First-principles data

formula; symmetry; theory; result
hafnium gallium oxide Hf2GaO; P63/mmc; HSE06; energy of formation -1.32 eV per atom
Y2S2BrI; Pmm2; HSE06+D3(BJ); energy of formation -2.37 eV per atom
Zr2Cu2GeSiP2; P-4m2; PET-MAD-S 1.6 (machine-learned potential); bulk modulus 125 GPa
niobium cobalt silicide NbCoSi2; P4/nmm; HSE06; bulk modulus 196 GPa